Simulation summary

Compound; Symmetry; System; Method; Remark; Result
WRu7; P-6m2, No. 187; (20-21) face; r²SCAN; -; surface energy σ 3.18 J/m²
CoNiGa2Ge; P3m1; (02-21) surface, no spin; PBEsol; -; surface energy σ 1.48 J/m²
BaRuO4; I41/a; -; r²SCAN; -; formation energy from the elements -1.81 eV atom⁻¹
ScNiB3; R-3m; -; r²SCAN; -; net magnetic moment μ 0.00 Bohr magnetons per atom
KNaB2Te2O10; Pna21, No. 33; (211) face; r²SCAN; may be polar; surface energy σ 0.93 J/m²
SbAs3; Cm, No. 8; -; r2SCAN+rVV10; -; "crystallographic density Dx 5.64 g/cm³; energy relative to the most stable decomposition products 27 meV atom⁻¹; atomization energy per atom 2.97 eV atom⁻¹"
Be6BPO4N4; Pnma; -; r2SCAN+rVV10; -; net magnetic moment μ 0.00 Bohr magnetons per atom
YAl(BO3)2; R-3, No. 148; -; r²SCAN; -; "crystallographic density Dx 3.98 g/cm³; energy relative to the most stable decomposition products 17 meV atom⁻¹; atomization energy per atom 6.88 eV atom⁻¹"